Simulation summary

orthorhombic europium thioaluminate (EuAl2S4) (Cccm) by r2SCAN (remark: the magnetic order is undecided) -> net magnetic moment 1.00 μB/atom
Ca2Al3Ge (R-3m) by r2SCAN+rVV10 -> net magnetic moment 0.00 μB/atom
orthorhombic BaSrPb2O6 (Pmn2_1) by r2SCAN -> net magnetic moment 0.00 μB/atom
Er2NiIn2Sn4 (Cmmm) by r2SCAN+rVV10 (remark: 4f moments left out) -> net magnetic moment 0.00 μB/atom
TlTeI3 (P1) by HSE06 -> net magnetic moment 0.00 μB/atom
trigonal AlGeP (P3m1) by r2SCAN -> net magnetic moment 0.00 μB/atom
Li2PtGa (F-43m) by r2SCAN -> net magnetic moment 0.00 μB/atom
orthorhombic Ba2YMn3O7 (Pmmm) by r2SCAN (remark: the magnetic order is undecided) -> net magnetic moment 0.26 μB/atom